## NiPd2Fe3 [No. 12], pressurized to 9 GPa
WC results
density of electronic states g(E) within roughly 0.2 eV on either side of the Fermi level: 0.669 states/eV per atom
spin polarization around the Fermi energy: -57.33 %
largest on-site spin moment: 2.752 Bohr magnetons

## rock-salt TlCl [Fm-3m], +2% biaxial strain in the (110) plane, other dimensions held
GAM results
total (electronic + ionic) dielectric constant: 25
observed: unstrained TlCl (CsCl type (B2), Pm-3m): static permittivity 32 (at 0.5 to 1 MHz)

## Cu3MnTi4 [No. 123]
DFT-PBEsol results
volume: 14 Å³/atom

## SnHgCs2S4 [No. 5]
DFT (r2SCAN) results
remark: doubtful
mh* (harmonic average over directions): 2.501 m_0